Simulation summary

We ran DFT-r2SCAN on N₅Sc₃TiZr (R3m) and found that its least plasma energy over polarisations is 3.36 eV, its ratio of the second-greatest to the greatest of the three principal plasma energies is 1, its share of sunlight that a flat surface absorbs is 47 %, its transmittance of daylight through a film 200 nm thick is 4 %, its plasmonic quality −ε1/ε2 at 555 nm is 0.00 and its reflectance at 555 nm is 12 %.
When Bi₂F₄Hg₄O₄Ta (P1̄) (wavelength: 633, thickness: 10) is calculated with r2SCAN+rVV10, the least plasma energy over polarisations is 0.02 eV, the ratio of the second-greatest to the greatest of the three principal plasma energies is 0.99, the width of the clear window above the lowest plasmon is 0.00 eV, the reflectance at 633 nm is 46 %, the plasmonic quality −ε1/ε2 at 633 nm is 1.06 and the lightness L* is 71.